Calculated properties

formula & functional & remark & 0 K dissociation energy [eV] \\
\hline
the gas-phase dissociation CrCp(CO)(NO)⁻ → CrCp(NO)⁻ + CO & ωB97M-V//ωB97X-D3(BJ) & not checked against measurements; spin-contaminated & 0.82 \\
gas-phase dissociation MgCp(CF3)⁺ → Mg(CF3) + Cp⁺ & ωB97M-V//ωB97X-D3(BJ) & not checked against measurements & 3.07 \\